DFT results

compound	case	method	remark	result
damiaoite (In$_2$Pt)	-	RPBE	not checked against measurements	Sharvin conductance per unit area through the (001) plane 0.764 ×10¹⁵ S/m²; Sharvin conductance per unit area through the (110) plane 0.733 ×10¹⁵ S/m²; Sharvin conductance per unit area through the (111) plane 0.769 ×10¹⁵ S/m²; ⟨G/A⟩ in the ballistic limit, averaged over all plane normals 0.754 ×10¹⁵ S/m²
211 MAX phase AlCV$_2$	after r2SCAN structural relaxation	HSE06	-	Sharvin conductance per unit area through the (0001) plane 0.321 ×10¹⁵ S/m²; Sharvin conductance per unit area through the (10-10) plane 0.767 ×10¹⁵ S/m²; Sharvin conductance per unit area through the (11-20) plane 0.767 ×10¹⁵ S/m²; Sharvin conductance per unit area through the (10-11) plane 0.758 ×10¹⁵ S/m²